First-principles data

HSE06 run on CsRb2Mo3F12 (R-3m) finished: calculated lowest direct bandgap = 3.85 eV
r2SCAN run on NaLiTa2S4 (P-3m1) finished: density of states effective mass for electrons = 1.9 m₀, conduction band effective density of states Nc at room temperature = 6.6e+19 per cm³, splitting between the lowest and second-lowest conduction bands = 0.63 eV, valence-band hole effective mass = 0.59 m₀, hole density-of-states effective mass = 0.59 m₀, hole effective density of states (Nv) at room temperature = 1.1e+19 per cm³